Simulation summary

* YbDS (Yb<sub>2</sub>Si<sub>2</sub>O<sub>7</sub>), slab model of the (110) surface, about 11 Å thick, with S for the outermost O: DFT-HSE06 (remark: 4f levels left out) computed minimum direct band gap 5.348 eV